Formula; Symmetry; Case; Method; V/N [A^3/atom]
GaInSiGeO₇; P1; -; MACE-MPA-0 (machine-learned potential); 12
lanthanum yttrium platinum silicide (LaYPt₄Si₄); Cmmm; +0.5% axial strain in the [100] direction; PET-OMAD-S (machine-learned potential); 18
ordered CdS₀.₅Se₀.₅; P3m1; -; r2SCAN meta-GGA; 27
Cs2AuInI6; Pmn21; -; DFT (PBE); 47